compound; symmetry; case; functional; remark; result
Hf1 Nb1 Pd1 Ti1(110); P4mm; 4.6 Å thick film; MVS; -; vacuum work function 4.0 eV
C4 Hf1 Si2 W1; P3m1; -; HSE06 hybrid DFT; -; density of states within about 0.4 eV of the Fermi energy 0.269 states/eV per atom
Sb3 Sc1 Se4 Te2; Cm; two-dimensional structure, 1L nanosheet; HSE06 hybrid DFT; doubtful; electron affinity (EA) 4.6 eV
Cu3 Ni2 Pt1(0001); R-3m; 12.5 Å thick film; DFT (PBEsol); -; vacuum work function 5.2 eV
Mn6 Mo1 Si3 W2; C2/m; -; HSEsol; -; theoretical E_g 0.0 eV
Cs2MgZnTl2F8; Amm2; -; DFT (PBEsol); -; electron band mass 0.59 m_e
Al4 Cu1 Pt1(100); C2/m; 13.4 Å thick film; HSEsol; -; density of states within about 0.2 eV of the Fermi energy 0.331 states/eV per atom
La2AgGa10; C2/m; -; HISS; -; density of states within about 0.4 eV of the Fermi energy 0.230 states/eV per atom
Rh1 V1(100); Cmmm; 8.6 Å thick film; r²SCAN+SOC; -; vacuum work function 4.6 eV
C6 Ca3 Mg1; Pm; -; PET-MAD-S 1.6 (machine-learned potential); -; "Hill shear modulus 24.56 GPa; Young's modulus E in the Hill approximation 66.42 GPa; maximum zone-centre phonon frequency ω_max of the modelled cell 1751 cm⁻¹; Poisson's ratio ν_H in the Hill approximation 0.352; isotropic aggregate V_P 6.872 km/s; transverse acoustic velocity v_T in polycrystalline form 3.280 km/s"
Sc5CuSe5S3; Cm; -; r2SCAN meta-GGA; -; mean atomic volume 23 Å³ per atom
Ga1 Si2 Ta5; I4/mcm; neutral missing tantalum atom (V(Ta)) (4-fold site), pure-element reservoirs, 32-atom supercell; optB88-vdW; doubtful: it includes the strain energy of another functional's geometry; ΔE_f 3.1 eV
Cd1 S4 Zn3(010); Cm; 5.8 Å thick film; DFT-LDA; -; electron affinity (EA) 3.9 eV
B3 V1; R-3m; -; HISS; -; density of states within about 0.4 eV of the Fermi energy 0.130 states/eV per atom
Hf1 In1 Zr6; P4/mmm; neutral indium interstitial (Inᵢ), supercell of 32 atoms; DFT (PBEsol); -; density of states within about 0.4 eV of the Fermi energy 1.139 states/eV per atom
Cr1 Nb1(110); Pm-3m; 10.8 Å thick film; r2SCAN meta-GGA; -; "average nearest-neighbor distance 2.620 Å; distance between the top and bottom atomic planes of the slab 8.689 Å; shortest interatomic contact 2.580 Å"